ωB97M-V//PBE0-D3(BJ) gives the gas-phase reaction HfCp2(OtBu)2 → HfCp2(OtBu) + OtBu (remark: not checked against measurements) a bond dissociation enthalpy (BDE) at 298 K of 424.5 kJ/mol, a Gibbs free energy of reaction at 298 K and 1 bar of 363 kJ/mol, a Gibbs free energy of reaction at 500 K and 1 bar of 320 kJ/mol and a Gibbs free energy of reaction at 700 K and 1 bar of 276 kJ/mol.

ωB97M-V//r2SCAN+rVV10 predicts that AlMeCl2 adsorbed on hydroxylated α-Al2O3(0001), with 15.3 bridging OH per nm² (0.73 intact molecules per nm²) (remark: not checked against measurements; counts from the monomer, though the vapour can be largely dimers) has an E_ads (negative for stable adsorption) of -2.27 eV.

r2SCAN gives dissolved Ag in Ti2N (P42/mnm) (rich limits set by the pure elements or spontaneous vacancies, ignoring other compounds) (remark: this method missed its lab check; this route is in doubt) an equilibrium activation energy Q for diffusion via Ti vacancies in the Ti-rich limit, measured from its lowest-energy site of 5.56 eV and an activation energy for Ti-vacancy-mediated diffusion at equilibrium under N-rich conditions, referenced to the most stable site of 3.36 eV.

DLPNO-CCSD(T)/CBS//B3LYP-D4 plus ωB97M-V/SMD solvation gives the aqueous reaction HF + Ge(OH)3(SnH3) → GeF(OH)3 + SnH4 (undissociated molecules at 1 mol/L in pure water, no explicit solvent) (remark: checked against only a few measurements; the continuum hydrates HF too weakly) a change in Gibbs energy on reaction at 25 °C of -11.5 kJ/mol.